DFT results

Se-doped InN (P63mc, 6.25% of N sites substituted, 2.0×10²¹ cm⁻³), periodic array of neutral dopants, at the undoped r2SCAN lattice, no spin-orbit coupling by LAK on r²SCAN geometries (remark: the same calculation in HSE06 missed its lab check) => computed bandgap shift upon doping, measured between the host-like band edges 0.010 eV
antiparallel bilayer of GaSe-type AlS on GaS sliding from AbbA BaaB to AbbA CbbC stacking, sites lettered from the bottom, anions in capitals, strained to a common lattice by r²SCAN+rVV10 (remark: not checked against measurements; the shear stress is rough) => peak interlayer shear stress (out of AbbA BaaB stacking) 287 MPa
hydroxylated anatase TiO2(001) surface (4.7 terminal OH/nm²), Ti atom (in C2H8NOTi; bonded to O and N, and to 2 O of the surface) of the adsorbed product of the step (O)2Ti(NMe2)2* + H2O → (O)2Ti(NMe2)(OH)* + HNMe2 (earlier: Ti(NMe2)4 binds at O-H and loses NMe2 as HNMe2, then the grafted group loses NMe2 as HNMe2 to another O-H), coverage 0.78 per nm² by r²SCAN on r²SCAN+rVV10 geometries (remark: the real surface's full reconstruction is left out; one NMe2 had taken a further hydrogen beforehand, which the equation doesn't show; the product may have lower forms) => Bader effective charge of titanium in the ground state 2.21 e
4H-SiC, S–C complex (S_C–C_i), 4H polytype, charge +1, spin 1/2, on the hexagonal site of C, about C1 symmetry, nucleus: Si with 3 C at 1.80 to 1.85 Å and 1 S at 2.19 Å, 2.31 Å from the atom with the most spin by r²SCAN on HSE06 geometries => ∫(ρ↑ − ρ↓) dV over the atom's Voronoi cell 0.041 electrons